First-principles data

compound & case & functional & remark & E_b(H) referenced to H interstitial 3.9 Å inside a-SiO₂, bound > 0, E_F = midgap of a-HfO₂ [eV] \\
\hline
an O vacancy with added H near the interface of amorphous HfO2 on amorphous SiO2 (model 2) & 0.3 Å into the amorphous HfO2 from interface 1 & HSE06 hybrid DFT & one site in one model; a lower structure may be missing; not checked against measurements & -0.05 \\